Simulation summary

[r2SCAN+rVV10] free-standing (100) slab of tetragonal (P42/nmc) Hf₀.₅Zr₀.₅O₂ with 8 cation layers, indexed on a 3.6 × 3.6 × 5.2 Å cell, Hf and Zr in alternate planes, with 3 × (O replaced by 2 F) on each face per 37 Å² cell (remark: not checked against measurements; it may have no barrier to the lower form; only metastable): mean F–cation bond distance, F with 2 cation neighbors, film interior = 2.22 Å, mean Bader charge of F bound to 2 cations inside the film = -0.81 e